When Cu2Te2S (C2/m) (+3% biaxial strain in the (001) plane, other dimensions held) is calculated with GGA-PBEsol, the lowest optical phonon at the zone centre (negative if imaginary) is 39.85 cm⁻¹. We ran r2SCAN+SOC on Cs3Au2I (Immm) (remark: doubtful) and found that its hole mass (harmonic mean over directions) is 1.273 m_e. When Sn4AuCo (P4/mmm) is calculated with HSE, the lowest optical phonon at the zone centre (negative if imaginary) is 62.57 cm⁻¹. We ran SevenNet-l3i5 (machine-learned potential) on CoNbTa (Fmmm) and found that its lowest optical phonon at the zone centre (negative if imaginary) is 79.07 cm⁻¹. When Sr4AgLi3As4 (I-42m) is calculated with GGA-PBEsol, the transverse speed of sound in a polycrystal is 2.580 km/s and the elastic Debye temperature is 299.1 K. We ran GGA-PBEsol on Cs2MoF5 (P4/mmm) (remark: not the ground state) and found that its shear modulus (Hill average) is 11.67 GPa, its Young's modulus (Hill average) is 29.90 GPa, its elastic constant C11 is 30.61 GPa, its elastic constant C12 is 8.13 GPa, its elastic constant C13 is 11.75 GPa and its elastic constant C33 is 116.8 GPa. We ran r²SCAN on Ga2OsTi (F-43m) and found that its volume is 14.5 Å³/atom. When TaZrHf2Se2Te6 (P1) is calculated with HSE06+D3(BJ), the formation energy is -0.95 eV/atom.